DFT results

orthorhombic TiSiGe (F222) by DFT (PBEsol) -> lattice constant a 4.881 Å, lattice constant b 8.356 Å, lattice constant c 8.632 Å, density 5.606 g/cm³, mean distance to the nearest neighbour 2.575 Å, shortest distance between two atoms 2.574 Å